{"formula": "MgZnO2 (Pmc21) with Ce on 6.25% of the Zn sites (1.3×10²¹ cm⁻³)", "case": "ordered alloy, periodic array of neutral dopants, at the undoped r2SCAN lattice, no spin-orbit coupling", "xc": "HSE06 on r2SCAN geometries", "remark": "not checked against measurements", "mean energy of the minority-spin Ce f level in the conduction band (above the valence band edge) [eV]": 7.26, "bottom of the minority-spin Ce f level in the conduction band (above the valence band edge) [eV]": 7.06, "top of the minority-spin Ce f level in the conduction band (above the valence band edge) [eV]": 7.40, "filling of the minority-spin Ce f level in the conduction band [%]": 0.0, "share on Ce of the minority-spin Ce f level in the conduction band [%]": 56}